{"formula": "D019 Ir3Mo", "case": "copper dopant on an iridium site, 1-in-18 replacement", "xc": "DFT-HSE06", "remark": "doubtful: it includes the strain energy of another functional's geometry", "substitution energy [eV]": 1.2}